DFT results

monoclinic HfO$_2$ (space group P2$_1$/c, no. 14), F-In pair (F$_{O}$–In$_{Hf}$), in its lowest form at each charge
functional: r²SCAN
remark: not checked against measurements
lowest eigenvalue of the elastic dipole tensor in charge state -2, with the Fermi level at the VBM (positive for lattice expansion): 6.4 eV
intermediate principal double-force moment of the defect (elastic dipole, positive = expansive), charge -2, Fermi level at the top of the valence band: 9.5 eV
P$_1$ in the -2 charge state for E$_F$ = E$_v$ (elastic dipole principal values ordered P$_1$ ≥ P$_2$ ≥ P$_3$, positive for dilatation of the crystal): 14.3 eV